First-principles data

At the r²SCAN + SOC level, Ca3GeN3 (R-3, rhombohedral) (remark: The undoped crystal's own electrons and holes change the coefficient by 10 μV/K or more up to 10¹⁸ per cm³ at 600 K and up to 10¹⁹ at 900 K, and the second set's often at heavier doping and lower temperature too. Those values, of which some even have their sign reversed, hang on the gap, and on giving electrons and holes the same relaxation time. r2SCAN usually makes a gap too narrow. HSE06 gives these bands a gap of 1.26 eV) shows an intrinsic a-axis conductivity per unit relaxation time (σ_a/τ) at T = 600 K of 0.0035 ×10¹⁸ per Ω m s, an intrinsic a-axis conductivity per unit relaxation time (σ_a/τ) at T = 900 K of 0.076 ×10¹⁸ per Ω m s, a conductivity-to-relaxation-time ratio (undoped, c direction, 600 K) of 0.0043 ×10¹⁸ per Ω m s and a conductivity-to-relaxation-time ratio (undoped, c direction, 900 K) of 0.092 ×10¹⁸ per Ω m s.
At the r²SCAN level, AlPSe4 (P-42c, tetragonal) shows a powder SHG coefficient of 24.0 pm/V, a d_max for E(2ω) ∥ E(ω) of 32.8 pm/V and a nonlinear optical Miller delta δ_M of 0.280 pm/V.